First-principles data

Pb2ZrHfO6 [#160] (-0.8% [0001] uniaxial strain) was studied in PBE, where its m_e* equals 0.36 mₑ. Ba3PbTa2O9 [#194] was studied in AM05 (remark: doubtful), where its m_e* equals 1.20 mₑ. Within LDA, TiSiC2 [#8] (remark: doubtful) is found to have a m_e* of 1.50 mₑ. Ca3P2 [P-3m1] (+1% uniaxial strain along [11-20]) was studied in PBEsol, where its m_e* equals 0.53 mₑ. zinc-blende AlAs [F-43m] (+0.8% biaxial strain in the (110) plane) was studied in RPBE (remark: doubtful), where its m_e* equals 0.10 mₑ. In the lab, unstrained AlAs (zincblende, F-43m) shows an electron mass of 0.35 m_e (X minimum). Within PBE, SnSi3O8 [C2/m] (+4.5% shear strain between [100] and [010]) is found to have a m_e* of 0.35 mₑ. Within PBEsol, Al3AsSb2 [#9] (remark: doubtful) is found to have a m_e* of 0.33 mₑ. Zr3GeO8 [#8] was studied in PBEsol (remark: doubtful), where its m_e* equals 1.07 mₑ. Ba4Zn2AsPBi2 [#8] (biaxially strained by -1.5% in the (001) plane) was studied in PBE+D3(BJ), where its m_e* equals 0.47 mₑ. SnSiO4 [#4] (at 1.5 gigapascals) was studied in RPBE+D3, where its m_e* equals 0.56 mₑ. Within LDA, HfZrCl4F4 [#3] (remark: doubtful) is found to have a m_e* of 2.55 mₑ. matlockite (PbFCl) [#129] (biaxially strained by +1.5% in the (001) plane) was studied in PBE, where its m_e* equals 0.46 mₑ. Within RPBE, LaTaO4 [P2/c] is found to have a m_e* of 1.70 mₑ. NbVO5 [Cm] (-2.4% biaxial strain in the (001) plane) was studied in PBE, where its m_e* equals 1.67 mₑ. Ga5P2As3 [R3m] was studied in PBEsol, where its m_e* equals 0.07 mₑ. Within PBEsol, Sc2InGaO6 [#146] ([0001]–[11-20] shear strain: +1.5%) is found to have a m_e* of 0.47 mₑ.